- monoclinic TaCsI6(10-1) slab [C2/c]: r2SCAN+rVV10 valence band maximum below the vacuum level 6.18 eV
- In2GeS [I-42d], (110) surface: DFT-r2SCAN valence band maximum below the vacuum level 5.00 eV
- monoclinic W2HfO8(001) slab [C2/c]: DFT-r2SCAN valence band maximum below the vacuum level 9.37 eV
- monoclinic Gd2Si2O7(10-1) slab [P21/c]: DFT-r2SCAN valence band maximum below the vacuum level 7.22 eV
- rhombohedral IrYH6(01-12) slab [R-3m]: DFT-r2SCAN valence band maximum below the vacuum level 6.28 eV
- rhombohedral CaSrS2(10-14) slab [R-3m]: DFT-r2SCAN valence band maximum below the vacuum level 4.88 eV
- triclinic La2Pb4O7(001) slab [P-1]: DFT-r2SCAN valence band maximum below the vacuum level 4.63 eV
- alpha-AgMgSb(001) slab: DFT-r2SCAN valence band maximum below the vacuum level 4.41 eV